We ran r2SCAN on 2D In₂Se₃ (monolayer, structure type α-In₂Se₃) (in a form with sixfold metals and the middle anion moved along a lattice vector, on the polar form's lattice) (remark: not checked against measurements) and found that its energy difference ΔE with respect to the polar phase is 55.99 meV per 5-atom cell.